Simulation summary

SrCaHfZrO6 (I-4) by MACE-MPA-0 (machine-learned potential) (remark: doubtful: the cell and its end members may not have kept one structure) -> enthalpy of mixing ΔH_mix from the I4̄2m end members SrCaHf₂O₆ and SrCaZr₂O₆ 0.601 meV per atom